Task: estimate the r2SCAN result for Ba on Hf's site next to Sn on Hf's site in monoclinic HfO2 (P21/c) (charge -2, atom: O with 1 Sn at 1.95 Å, 1 Hf at 2.02 Å and 1 Ba at 2.39 Å, 1.9 Å from the defect).
Answer: Bader charge of O (ground state) -1.30 e and change in the Bader charge of O (from the perfect crystal) -0.01 e

Task: estimate the r2SCAN result for a complex of a substitutional Al impurity at the Zr site and a substitutional Y impurity at the Zr site in m-zirconium(IV) oxide (charge state -2).
Answer: Bader charge of O (one atom 4.2 Å from the defect's centre) -1.37 e

Task: estimate the r2SCAN on r2SCAN+rVV10 geometries result for a surface O atom (bonded to H and 2 Al, and to Mg of the adsorbate; 0.1 Å above the adsorbate-free surface's top heavy atom) beside the adsorbed product of the step O-H* + O-Mg(C5H5)* → (O)2Mg* + CpH (earlier: MgCp2 binds at O-H and loses Cp as CpH) on hydroxylated α-Al$_2$O$_3$(0001) termination with 15.3 μ-OH/nm² (adsorbed at an areal density of 0.73/nm²) (remark: the product may have lower forms).
Answer: Bader charge of O (ground state) -1.54 e and Bader charge of O (with the core hole, counting its charge) -0.92 e